{"compound": "pseudomorphic Ge on Si(001)", "system": "mean line of the regular Si atoms inside the Si in a stack", "method": "PBEsol ΔSCF on HSE06 geometries", "remark": "one small model of the interface", "Si 2p binding energy relative to the Ge valence band maximum, calibrated to one experimental peak [eV]": 100.46}
{"compound": "SiHCl₂ on Si-terminated CoSi₂(111) with a preadsorbed SiCl density of 5.4 × 10¹⁴ cm⁻²", "system": "1.12 nm² cell", "method": "rev-vdW-DF2", "minimum Si-Si bond length between adsorbate and surface [Å]": 2.37, "r(Cl–Si) within the adsorbate [Å]": 2.08, "r(Si–H) within the adsorbate [Å]": 1.49}
{"compound": "cyclo[C(CHCH₂)CHCHCHCHCH](ads) + O(ads) → cyclo[C(CHCH)CHCHCHCHCH](ads) + OH(ads) on Ru(10-15)", "method": "rev-vdW-DF2", "remark": "this method missed its lab check", "activation energy relative to the separately adsorbed reactants [eV]": 1.56}
{"compound": "Al–Cl bond cleavage (Al(N(CH₃)₂)3Cl* → Al(N(CH₃)₂)3* + Cl*) on the Al/Ni termination of NiAl(110)", "method": "optB88-vdW//rev-vdW-DF2", "remark": "the same calculation in rev-vdW-DF2 missed its lab check", "Ea from the adsorbed reactant [eV]": 0.68}